DFT results

a-SiO2 (4.1 OH/nm²), band of the twist of CH2 bonded to two C (mixed with the rock of CH3 bonded to C; bend of CH bonded to two C and Ru; one mode per cell) at the reacting site before the step O-H* + O-Ru(EtCp)* → (O)2Ru* + EtCpH (earlier: Ru(EtCp)(dmpd) binds at O-H and loses dmpd as Hdmpd; dmpd = 2,4-dimethylpentadienyl), cell area 1.5 nm² by r2SCAN+rVV10 (remark: such values missed their lab check in r2SCAN+rVV10; one small patch, and a learned potential made the glass) → harmonic wavenumber 1287 cm-1, harmonic wavenumber with D in place of H 981 cm-1